When Hf2B2Bi [P-6m2] is calculated with rev-vdW-DF2, the heat of formation is -0.6 eV per atom.

We ran r²SCAN on tetragonal TiZrGeH [I4/mmm] and found that its heat of formation is -0.7 eV per atom.